Calculated properties

ordered Cs1.5Li0.5Mo0.5W0.5O4 (P3m1) / HSE06 / theoretical band gap E_g: 5.95 eV
ZnHfN2 (P3m1) / HLE17 / theoretical band gap E_g: 2.63 eV
TiW5Si4 (P4/mmm) / HSEsol / theoretical band gap E_g: 0.00 eV
TaNbN (P4/nmm) / rev-vdW-DF2 / theoretical band gap E_g: 0.00 eV
SrCu3O4 (Cmmm), -1.5% axial strain in the [010] direction / HSE06 (remark: doubtful) / theoretical band gap E_g: 2.67 eV
Ca2Mg3La (P4/mmm) / r2SCAN / theoretical band gap E_g: 0.00 eV
Pb3SnS2Se2 (Cmmm), at 6 GPa / LDA / theoretical band gap E_g: 0.00 eV
BaAlGaB2O7 (R3) / HSE06 / theoretical band gap E_g: 6.11 eV